First-principles data

Mn2ZnRb2S4 in P42/nnm by r²SCAN → E_form -1.22 eV atom⁻¹